DFT results

Crystal & Symmetry & Method & Result \\
\hline
Al4Ti3C6 & R-3m & DFT (r2SCAN) & E$_{form}$ -0.55 eV atom⁻¹ \\
tetragonal Zr-Nb-Pd compound Zr$_4$NbPd$_3$ & P4/mmm & PET-MAD-S 1.6 (machine-learned potential) & bulk modulus 112 GPa \\